DFT results

Task: estimate the r2SCAN with spin–orbit coupling result for Ni$_{3}$VTe$_{4}$ [P-43m, #215].
Answer: orbital moments (spins along a, Ni) 0.028 μB and orbital moments (spins along a, V) -0.038 μB

Task: estimate the r2SCAN meta-GGA result for MnCuSb$_{2}$ [Amm2, #38].
Answer: electrons per atom (filled shells, Sb 5p) 3.6 and band centre from the Fermi level (filled shells, Sb 5p) -3.49 eV

Q: What does r2SCAN meta-GGA give for VCrAs4 [Cm]?
A: The elastic constant (C11) is 239 GPa, the elastic constant (C12) is 44.7 GPa, the elastic constant (C13) is 30.8 GPa, the elastic constant (C22) is 176 GPa, the elastic constant (C23) is 52.4 GPa and the elastic constant (C33) is 189 GPa.

Task: estimate the r2SCAN meta-GGA result for Tl$_{2}$BaP$_{4}$O$_{12}$ [I-4, #82].
Answer: electrons per atom (filled shells, P 3p) 1.2, band centre from the valence band top (filled shells, P 3p) -5.65 eV, electrons per atom (filled shells, O 2p) 5.0 and band centre from the valence band top (filled shells, O 2p) -2.84 eV

Q: What does r2SCAN+U+rVV10 give for K5MnCl8 [Cmmm]?
A: The mean electron mass is 32.00 electron masses.

Task: estimate the r2SCAN+rVV10 result for C$_{12}$H$_{33}$F$_{12}$N$_{6}$NaO$_{12}$Si$_{2}$ [P-1, #2].
Answer: field gradient Vzz (Na) 0.63 ×10²¹ V/m², field gradient's asymmetry (Na) 0.83, quadrupole coupling size (Na) 1.57 MHz, highest NQR line (Na) 0.872 MHz, field gradient Vzz (Si) -0.21 ×10²¹ V/m² and field gradient's asymmetry (Si) 0.74

Q: What does r2SCAN meta-GGA give for ordered CaSe$_{0.25}$S$_{0.75}$ [P2/c, #13]?
A: The energy of formation is -2.42 eV per atom.

Q: What does r2SCAN+rVV10 give for Rb$_{2}$MnVS$_{4}$ [Fddd, #70]?
A: The electrons per atom (filled shells, Rb 4p) is 6.0, the band centre from the valence band top (filled shells, Rb 4p) is -11.39 eV, the electrons per atom (filled shells, Mn 3d) is 5.4, the band centre from the valence band top (filled shells, Mn 3d) is -2.88 eV, the electrons per atom (filled shells, V 3d) is 3.8 and the band centre from the valence band top (filled shells, V 3d) is -2.91 eV.

Task: estimate the r2SCAN meta-GGA result for La4Rh2In5 [P2/m].
Answer: calculated band gap 0.00 eV

Task: estimate the r2SCAN meta-GGA result for La5NiGe3 [P63/mcm].
Answer: field gradient Vzz (Ni) 2.30 ×10²¹ V/m², field gradient's asymmetry (Ni) 0.00, quadrupole coupling size (Ni) 9.01 MHz, highest NQR line (Ni) 4.51 MHz, field gradient Vzz (Ge) 8.45 ×10²¹ V/m² and field gradient's asymmetry (Ge) 0.19

Q: What does r2SCAN meta-GGA give for Li$_{3}$InRh$_{2}$O$_{6}$ [C2/m, #12]?
A: The electron density of states mass is 2.5 m_e, the effective density of conduction states at 300 K is 9.6e+19 per cm³, the distance to the next conduction band is 0.35 eV, the hole mass is 6.1 m_e, the hole density of states mass is 17 m_e and the effective density of valence states at 300 K is 1.8e+21 per cm³.

Task: estimate the r2SCAN meta-GGA result for In6Bi [R-3].
Answer: nearest neighbours (Bi–Bi) 3.16 Å and nearest neighbours (In–In) 3.16 Å

Q: What does r2SCAN meta-GGA give for ZrFe$_{4}$Ag [F-43m, #216]?
A: The volume is 14.3 Å³ per atom.

Q: What does r2SCAN+U give for NiCO3 [Pnma]?
A: The hole mass (along b) is 3.4 m_e, the hole mass (along c) is 3.7 m_e and the hole mass (along a) is 4.0 m_e.

Q: What does r2SCAN meta-GGA give for Cs$_{2}$AgZn(SCN)$_{5}$ [Pmn2$_{1}$, #31]?
A: The elastic constant (C44) is 6.7 GPa, the elastic constant (C55) is 4.7 GPa and the elastic constant (C66) is 6.4 GPa.

Task: estimate the r2SCAN meta-GGA result for Ca2Ag3Ga [Cm].
Answer: volume 22.5 Å³ per atom

Task: estimate the r2SCAN+rVV10 result for RbPtPaSe$_{3}$ [Cmcm, #63].
Answer: electron mass (along a) 4.5 m_e

Task: estimate the r2SCAN meta-GGA result for Ag$_{2}$TiO$_{3}$ [C2/c, #15].
Answer: electron density of states mass 1.3 m_e, effective density of conduction states at 300 K 3.8e+19 per cm³, distance to the next conduction band 0.45 eV, hole mass 4.2 m_e, hole density of states mass 5.3 m_e and effective density of valence states at 300 K 3.1e+20 per cm³

Q: What does r2SCAN meta-GGA give for LaMg$_{4}$Ni$_{2}$ [P4$_{2}$/mnm, #136]?
A: The wavelength (dip in reflectance) is 600 nm and the reflectance (dip in reflectance) is 61 %.

Q: What does r2SCAN+rVV10 give for GaTeS$_{3}$ [P2$_{1}$/c, #14]?
A: The mean Bader basin volume (Ga) is 11.9 Å³, the mean Bader basin volume (Te) is 27.0 Å³ and the mean Bader basin volume (S) is 28.9 Å³.

Task: estimate the r2SCAN+U+rVV10 result for TlHgMnCl5 [C2/c].
Answer: distance to the next valence band of its spin 0.00 eV

Q: What does r2SCAN meta-GGA give for Zr2Rh5Ge [Pbam]?
A: The permittivity at 633 nm (ε1) is 15 and the permittivity at 633 nm (ε2) is 29.

Q: What does r2SCAN meta-GGA give for La2SnO5 [Pnma]?
A: The elastic constant (C11) is 191 GPa, the elastic constant (C12) is 105 GPa, the elastic constant (C13) is 92.1 GPa, the elastic constant (C22) is 256 GPa, the elastic constant (C23) is 126 GPa and the elastic constant (C33) is 212 GPa.

Q: What does r2SCAN meta-GGA give for VMo$_{5}$Si$_{2}$ [P-4m2, #115]?
A: The colour CIELAB (L*) is 82, the colour CIELAB (a*) is 0.00, the colour CIELAB (b*) is 2 and the colour CIELAB (C*) is 2.